Simulation summary

MgMnTi2O6 (R3, #146); r2SCAN with spin-orbit coupling in second variation; orbital moment m_L of the most magnetic atom calculated with r²SCAN: -0.002 μB
Hg3In2Te6 (C2, #5); HSE06; calculated minimum direct band gap: 0.95 eV; calculated E_g^SOC: 0.66 eV [measured: Hg3In2Te6 (defect zincblende, F-43m): band gap = 0.72 eV (300 K, direct); Hg3In2Te6 (phase not stated): band gap = 0.78 eV (100 K)]
TaMo7 (Immm, #71), (001) face; r2SCAN; surface formation energy: 3.04 J/m2
HfZrC (C2/m), (100) surface; PBEsol; surface formation energy: 1.71 J/m2
V3N2 (R-3c, #167); r2SCAN; formation energy from the elements: -1.15 eV/atom
ZrFe5Si3 (P63/m), along: 0 0 1; r2SCAN; ideal tensile strength along the c axis: 26.52 GPa; strain at ultimate tensile strength (UTS): 60 %
Ca3AsN (Pm-3m, #221); G0W0 from r2SCAN (with r2SCAN's spin-orbit coupling added); calculated minimum direct band gap (G0W0+SOC): 1.91 eV; smallest vertical gap minus band gap by single-shot GW including spin-orbit effects: 0.00 eV
blödite (Na2Mg(SO4)2·4H2O); derived from diffusion Monte Carlo on cohesion (with LDA's fixed nodes) and from the RPA on formation and cohesion (on r2SCAN's orbitals); RPA underestimate of E_coh: 0.18 eV/atom